Calculated properties

crystal	symmetry	system	theory	volume per atom [Å^3/atom]
orthorhombic ordered InAs0.625Sb0.375	Pmm2	Pmm2 order with 54% unlike pairs	PBE	32.2
tetragonal CdCu2O3	I-4m2	-	PBE	12.8